Computed values

With r2SCAN, we obtain for HfCoNiIn (F-43m) a density of states within about 0.4 eV of the Fermi level of 0.299 states/eV per atom, a spin polarisation near the Fermi level of 19.78 % and a largest spin moment on one atom of 1.565 μB.
Calculations on B$_{2}$Ir$_{5}$Sc$_{2}$Si (#127) with r2SCAN yield a density of states within about 0.4 eV of the Fermi level of 0.231 states/eV per atom.
With optB88-vdW, we obtain for a neutral Ag interstitial in Au2Ag (I41/amd) (24-atom cell) a density of states within about 0.4 eV of the Fermi level of 0.281 states/eV per atom.
Calculations on Ge$_{2}$Mn (#69) with LDA yield a density of states within about 0.4 eV of the Fermi level of 0.526 states/eV per atom, a spin polarisation near the Fermi level of 50.05 %, a largest spin moment on one atom of 1.073 μB, a magnetocrystalline anisotropy (positive for an easy axis) of 0.008 meV/atom, a magnetocrystalline anisotropy per volume (positive for an easy axis) of 0.100 MJ/m³ and an orbital moment of the most magnetic element of 0.008 μB.
Calculations on the neutral C$_{\mathrm{i}}$ defect in Ag$_{2}$Cu$_{5}$Ni (#47) (supercell of 32 atoms) with LDA yield a density of states within about 0.4 eV of the Fermi level of 0.370 states/eV per atom.
Calculations on WPt3 (P63/mmc) with HSE06 yield a density of states within about 0.4 eV of the Fermi level of 0.444 states/eV per atom.
With PBEsol, we obtain for the Fe$_{\mathrm{Ir}}$ defect (site 1 of 3) in Ge$_{3}$Ir$_{4}$La$_{2}$Rh (#21) (sublattice concentration 1/12) (remark: doubtful: it relaxed to a cell whose proportions differ from the given one's by over 8%) a density of states within about 0.4 eV of the Fermi level of 0.626 states/eV per atom.
Calculations on a sheet of TaMo3S4Se4 with MS-PBEl yield a density of states within about 0.4 eV of the Fermi level of 0.311 states/eV per atom.